r²SCAN+rVV10 run on amorphous Si₀.₆₉Ba₀.₃₁O₀.₆₇₆N₀.₆₇₆ (remark: a learned potential made the glass) finished: density = 3.86 g cm⁻³
r²SCAN+rVV10 run on amorphous Si53B47 oxynitride with 25% N (remark: a learned potential made the glass; the cells have voids) finished: mean Born effective charge of boron = 2.10 e, mean Born effective charge of nitrogen = -1.92 e, mean Born effective charge of oxygen = -1.66 e, mean Born effective charge of silicon = 3.26 e